Calculated properties

amorphous Ga-Zn oxide (Ga:Zn = 1:5), O atom (of those within 4 Å) whose 1s level changes most at an O vacancy holding one H (charge +1) / LAK ΔSCF on r²SCAN geometries (remark: not checked against measurements; a learned potential made the glass; without the cell's charged background, about 0.2 eV higher per unit of positive charge; some sites include a lasting rearrangement of the glass) / core-level O 1s binding-energy shift (relative to its element's mean in the defect-free film, mean over the 3 sites where it's bonded to 4 Zn) 0.30 eV
reactant complex of the gas-phase oxidative addition Rh(hfac)(CO) + H2O → RhH(hfac)(OH)(CO), singlet; hfac: hexafluoroacetylacetonate / ωB97X-D3(BJ) / entropy at 298 K and 1 bar relative to the separated reactants -142.0 J/(mol K) / total Hirshfeld charge on the first reactant's atoms -0.21 e
(0001)-oriented wurtzite Al0.67Sc0.33N between shorted (110)-oriented molybdenum electrodes, 8 cation planes thick, ordered alloy with zigzag chains of the rarer cation, bcc Mo strained to fit the film, abrupt single-domain model, with Hf in place of all the outermost cations at its top interface, polarized toward the top interface / r²SCAN+rVV10 (remark: not checked against measurements) / out-of-plane polarization in the film's middle as a share of the bulk's 99 %
amorphous In-Ga-Zn oxide (In:Ga:Zn = 1:4:1), Zn atom (bonded to 5 O at 1.90 to 2.33 Å), defect-free, quenched sample 8 / HSE06 on r²SCAN geometries (remark: such values missed their lab check; a learned potential made the glass) / quadrupole coupling C_Q of ⁶⁷Zn 40.1 MHz
the aqueous cleavage of the In-P bond of In(OH)2(H2O)-PH2 (a cluster model of InP) by acid hydrolysis with H3O⁺, 3 further explicit waters, etchant at 1 mol/L, hydrolysis / PBE0-D3(BJ)/SMD//B3LYP-D4 (remark: this method missed its lab check; includes the metal's uptake of water; the metal may hold too few waters) / Gibbs energy of the first transition state relative to the separated reactants (3 H transfers, 25 °C) 40.8 kJ/mol / Gibbs energy of the intermediate relative to the separated reactants (with the bond whole and no new group other than water on the metal, 25 °C) -0.6 kJ/mol / Gibbs energy of the product complex relative to the separated reactants (25 °C) 4.7 kJ/mol
Al(111) (clean surface), ordered monolayer of the sulfonic acid C10H5F17O3S (R-SO3H → RSO3* + ½ H2, R = 1H,1H,2H,2H-perfluorodecyl), 2.42 molecules per nm², 1 per cell / optB88-vdW on rev-vdW-DF2 geometries (remark: not checked against measurements; noisy by about 0.05 eV) / work function of the uncoated surface 4.23 eV
amorphous Si2N2O surface with 1.7 NH2/nm², 3.4 OH/nm² and 3.4 NH/nm², etch step (*N)(*O)2SiF + HF(g) → (*N)(*O)SiF2 + *OH (HF breaking the Si-O back bond, with a neighbouring group of the surface as the proton's relay), at the Si that starts bonded to F at 1.59, O at 1.62, O at 1.62 and N at 1.70 Å, whose 1.62 Å bond breaks, 1.18 nm² cell / r²SCAN+rVV10 (remark: one patch of a glass that a learned potential made; one site of one small amorphous model; the surface is metastable, as it has a lower form) / zero-point correction to the adsorption energy before reaction 0.06 eV
β-trisilicon tetranitride [P63/m, hexagonal], (Ti(Si)–V(N)) defect complex, on the N site with 3 Si neighbours at a mean 1.73 Å, net spin 0 μB at charge -1 and 1 μB at charge -2, in a metastable form at charge -2 / r2SCAN meta-GGA / mass-weighted displacement ΔQ between the charge states (-1/-2) 0.97 amu^½ Å / largest displacement of an atom between the charge states (-1/-2) 0.10 Å